Simulation summary

- Ga2SbAs in Pmn21: DFT-PBEsol calculated band gap 0.0 eV [measured: GaAs0.5Sb0.5 (alloy, F-43m): band gap 0.81 eV]
- TiMoN in P21/c: DFT-PBE calculated band gap 0.0 eV